Computed values

According to DFT-HSE06, CoCr2SnO6 (R3) has an energy of formation of -2.0 eV/atom.
At the PET-MAD-S 1.6 (machine-learned potential) level, tetragonal CaLu<sub>2</sub>SbN (P4/mmm, no. 123) (remark: without LO-TO splitting) shows a top optical phonon of 389 cm-1.
According to SevenNet-l3i5 (machine-learned potential), fluorite-type tin dioxide (Fm-3m, no. 225) has an energy relative to the Cc structure of -108.9 meV/atom.
At the DFT-PBEsol level, orthorhombic Ti<sub>2</sub>GaP (Cmcm, no. 63) (cell parameters taken from Zr<sub>2</sub>GaP) shows a lowest optical phonon at the zone centre (negative if imaginary) of 72.45 cm⁻¹.
At the MACE-MPA-0 (machine-learned potential) level, cubic TiFeCoSi (F-43m, no. 216) (-0.75% biaxial strain parallel to (001)) shows a volume of 11 Å³/atom.
At the rVV10 level, monoclinic ZrTi<sub>2</sub>SnS<sub>8</sub> (P2/m, no. 10) (-0.75% biaxial strain parallel to (001)) shows a lowest optical phonon at the zone centre (negative if imaginary) of -99.02 cm⁻¹.
According to DFT-HSE06, rhombohedral NaGeCl<sub>3</sub> (R3c, no. 161) (+2.25% biaxial strain parallel to (0001)) has a theoretical band gap of 5.0 eV.
According to PET-OMat-S (machine-learned potential), rhombohedral Zr<sub>3</sub>TaC<sub>2</sub>N<sub>2</sub> (R-3m, no. 166) (-1.5% biaxial strain parallel to (0001)) (remark: without LO-TO splitting) has a top optical phonon of 652 cm-1.
At the DFT-HSE06 level, WCu (P63/mmc) shows a volume of 15 Å³/atom.
At the SevenNet-0 (machine-learned potential) level, hexagonal Cu<sub>6</sub>ZnGe (P-6m2, no. 187) shows a shear modulus (Hill average) of 22.56 GPa, a Young's modulus (Hill average) of 63.58 GPa, an elastic constant C11 of 142.7 GPa, an elastic constant C12 of 100.4 GPa, an elastic constant C13 of 97.87 GPa and an elastic constant C33 of 175.9 GPa.
According to DFT-HSE06, rhombohedral Ca<sub>2</sub>SSe (R-3m, no. 166) has a theoretical smallest direct gap of 4.000 eV.
At the mBEEF level, rhombohedral ScAs<sub>3</sub>Se<sub>6</sub> (R3m, no. 160) shows a mean electron mass of 0.20 m_e.